Computed values

Crystal; Symmetry; Method; Result
RhBa4Li3P2; R3m, #160; r²SCAN; magnetization M 0.00 Bohr magnetons per atom
(GeH3)2NH bound to a mixed Si–Ge dimer on the silicon (100) surface; -; PySCF (PBE0-D3); "binding energy of the molecularly adsorbed state 1.73 eV; H-shift barrier 0.784 eV; Eb (dissociated molecule) 2.68 eV; energy gain upon dissociation 0.942 eV"